According to r2SCAN+U, monoclinic magnesium cobalt manganese oxide (MgCoMnO4) (P2/m) has a first-order pressure coefficient of the electronic gap of -6.0 meV/GPa, a computed hydrostatic deformation potential of the gap (dE_g/dlnV) of 0.82 eV, a computed direct-gap volume deformation potential aV of 0.80 eV, a volume dependence of the magnetic moment, ∂ln m/∂ln V of 0.22 and an inverse volume compressibility of 138 GPa.
According to r2SCAN+rVV10, orthorhombic cesium lithium lutetium antimonide (Cs2LiLuSb2) (Ibam) has a first-order pressure coefficient of the electronic gap of -59.9 meV/GPa, a computed hydrostatic deformation potential of the gap (dE_g/dlnV) of 1.22 eV, a computed direct-gap volume deformation potential aV of 0.31 eV and an inverse volume compressibility of 20.4 GPa.